| Compound | Case | Theory | Remark | Bader charge of the reacting N atom at the transition state [e] | Bader charge of the reacting H atom at the transition state [e] | Bader charge of the reacting Sn atom at the transition state [e] | Bader charge of the reacting C atom at the transition state [e] |
|---|---|---|---|---|---|---|---|
| β-Si3N4(0001) terminated with 6.0 NH2 and 6.0 NH groups per nm² | reaction N-H* + SnMe4 → N-SnMe3* + CH4 (first ligand exchange), periodic cell with a 1.50 nm² cross section | r²SCAN+rVV10 | charges from the smooth valence density | -1.71 | 0.44 | 1.71 | -0.41 |